Calculated properties

DD-PBE0 gives oxygen vacancy in amorphous In2O3 (180-atom supercell, sample 2) (remark: a learned potential made the glass; not checked against measurements; corrected for the glass's own relaxation) a long-range migration barrier from the deepest site (charge +2) of 1.34 eV.
DFT-r2SCAN predicts that interstitial hydrogen in amorphous indium hafnium zinc oxide (In:Hf:Zn = 3:1:2) (145-atom supercell, sample 6) (remark: a learned potential made the glass; the activation energy is too high, to judge by measurements on In-Ga-Zn oxides; corrected for the glass's own relaxation) has a long-range migration barrier from the deepest site (charge +1) of 1.69 eV.